Calculated properties

Task: estimate the MACE-MPA-0 (machine-learned potential) result for Nb₃Co₂Rh [Cm, No. 8].
Answer: highest zone-center phonon frequency of the computed cell 224.1 1/cm and alloy formation enthalpy from the P2/m parent compounds NbRh and NbCo 16.96 meV per atom

Q: What does HSE06 hybrid DFT give for a (100)-oriented slab of Co₃Si (about 8 Å thick, with iron in place of the outermost cobalt)?
A: The mean density of states in a window of roughly ±0.2 eV centred on E_F is 0.309 states/eV per atom and the spin polarization near the Fermi level is -7.57 %.

Q: What does PET-OMat-S (machine-learned potential) give for a neutral Te vacancy (V_Te) in SnGeSeTe [Pm, No. 6] (relative to the pure elements, supercell of 32 atoms)?
A: The formation enthalpy is 1.66 eV.

Task: estimate the TM result for a (001)-oriented FePSe surface [P2₁/c, No. 14] (7.9 Å thick).
Answer: work function Φ 4.89 eV

Task: estimate the rVV10 result for Bi replacing Te (Bi_Te) (site 2 of 2) in Ga₈Te₂Se₅S [P1, No. 1] (1 in every 4 substituted).
Answer: ΔE_sub 1.13 eV

Q: What does HSE06 hybrid DFT give for neutral Zr on the Sn site (Zr_Sn) in ZrAuInSn [Pmmm, No. 47] (supercell of 32 atoms)?
A: The mean density of states in a window of roughly ±0.4 eV centred on E_F is 0.382 states/eV per atom.

Q: What does OFR2 give for Zn₂ZrTi₃O₁₀ [Cm, No. 8]?
A: The theoretical VBM–CBM gap is 2.75 eV.

Q: What does GGA-PBEsol give for Sb substituting for Ge (site 5 of 5) in Sn5Ge5Si6 [P3m1] (1 in 15) (remark: doubtful: the moment doesn't fit the electron count, so bands are partly filled on this k-mesh)?
A: The net μ_spin per cell is 0.587 μ_B and the largest on-site spin moment is 0.026 μ_B.

Task: estimate the v2-sregTM result for Ti substituting for Sc in LaSc2In3 [P4/mmm] (1 in 8).
Answer: mean density of states in a window of roughly ±0.4 eV centred on E_F 0.819 states/eV per atom

Task: estimate the r2SCAN meta-GGA result for a neutral Ru vacancy in RuNi2Cu [P-6m2] (36-atom cell, from the pure elements) (remark: doubtful).
Answer: formation enthalpy 1.23 eV

Task: estimate the B3PW91 result for Se substituting for O in spinel GeCu2O4 [I41/amd] (1 in 16).
Answer: theoretical maximum gap around the Fermi energy 2.141 eV, theoretical energy gap between occupied and unoccupied states 2.141 eV, net μ_spin per cell 0.000 μ_B and largest on-site spin moment 0.707 μ_B

Q: What does DFT-LDA give for a freestanding sheet of Sb₄STe₅ [Cm, No. 8] (2-layer slab)?
A: The theoretical VBM–CBM gap is 0.32 eV.

Task: estimate the PET-MAD-S 1.6 (machine-learned potential) result for RbKMgH₄ [I4mm, No. 107].
Answer: bulk modulus B 22 GPa

Task: estimate the r2SCAN meta-GGA result for TaRh [P2/m, No. 10].
Answer: E_form -0.48 eV per atom

Q: What does HSE06 hybrid DFT give for a (112̄0)-oriented SrCaSi₄ surface [P3̄m1, No. 164] (5.9 Å thick) (remark: doubtful: this k-mesh is coarse for a metal)?
A: The work function Φ is 3.84 eV.

Task: estimate the optB86b-vdW result for the (100) surface of ScRu2P2 [I4/mmm] (7.9 Å film).
Answer: mean density of states in a window of roughly ±0.2 eV centred on E_F 0.531 states/eV per atom

Q: What does PET-MAD-S 1.6+D3(BJ) (machine-learned potential) give for a freestanding sheet of Al₂Se₃ [P3m1, No. 156] (1 ML)?
A: The cleavage energy E_cl is 0.37 J/m².

Q: What does HISS+SOC give for the (001) surface of BiAlO3 [Pcca] (9.8 Å film)?
A: The EA is 3.43 eV.

Task: estimate the HSEsol result for a (001)-oriented slab of Ta₂W (about 10 Å thick, with titanium in place of the outermost tantalum).
Answer: mean density of states in a window of roughly ±0.2 eV centred on E_F 0.598 states/eV per atom

Task: estimate the GGA-PBEsol result for a (101̄0)-oriented Sc₄Au₃Ge surface [R3̄m, No. 166] (4.1 Å thick).
Answer: mean density of states in a window of roughly ±0.2 eV centred on E_F 0.979 states/eV per atom

Task: estimate the GGA-PBEsol result for TiWB₂ [Amm2, No. 38].
Answer: mean density of states in a window of roughly ±0.4 eV centred on E_F 0.223 states/eV per atom

Task: estimate the HSE06 hybrid DFT result for a (112̄0)-oriented CoNiCu₂ surface [R3̄m, No. 166] (7.4 Å thick) (remark: doubtful: the cells may be in different spin or electronic states, so their differences needn't come from the stated change).
Answer: mean density of states in a window of roughly ±0.2 eV centred on E_F 0.248 states/eV per atom, spin polarization near the Fermi level 8.87 % and largest on-site spin moment 2.129 μ_B

Q: What does r²SCAN+rVV10 give for neutral Fe on the vanadium site (Fe_V) in V₃FeGaSe₈ [R3m, No. 160] (relative to the pure elements, supercell of 26 atoms) (remark: doubtful: it includes the strain energy of another functional's geometry)?
A: The formation enthalpy is 1.64 eV.

Task: estimate the GGA-PBEsol result for neutral Ta on the Hf site (Ta_Hf) (3-fold site) in Hf₂Ta₂C₃ [R3m, No. 160] (relative to the pure elements, supercell of 28 atoms).
Answer: formation enthalpy 0.33 eV

Task: estimate the GGA-PBEsol result for a (112̄0)-oriented BaAlSnH surface [P3m1, No. 156] (11.4 Å thick).
Answer: surface formation energy 0.82 J/m²

Task: estimate the HSE06 hybrid DFT result for NaGeBiTe₃ [P3m1, No. 156].
Answer: volume 30.9 Å^3/atom

Task: estimate the GGA-PBEsol result for Fe₄Pt₅ [I4/mmm, No. 139].
Answer: net magnetization 1.42 Bohr magnetons per atom

Q: What does r2SCAN meta-GGA give for Na replacing Mg (Na_Mg) in chalcopyrite MgGeP₂ (1 in every 8 substituted)?
A: The a is 5.801 Å, the lattice parameter c is 10.58 Å, the mean distance between the dopant and its 4 nearest neighbours is 2.683 Å and the change in average atomic volume is 1.214 %.

Task: estimate the HSE06+D3 result for a freestanding sheet of HfSHBr [R3m, No. 160] (1 ML) (remark: doubtful).
Answer: EA 3.87 eV

Task: estimate the DFT-LDA result for Sb substituting for Al in Pt3Al [I4/mcm] (1 in 8).
Answer: mean density of states in a window of roughly ±0.4 eV centred on E_F 0.486 states/eV per atom

Q: What does r²SCAN+SOC give for CsRbMn2Br6 [P-6m2] (remark: not the ground state)?
A: The net magnetization is 1.00 Bohr magnetons per atom.

Task: estimate the optB88-vdW result for a (100)-oriented Zr₄IrGa surface [I422, No. 97] (6.6 Å thick).
Answer: theoretical VBM–CBM gap 0.00 eV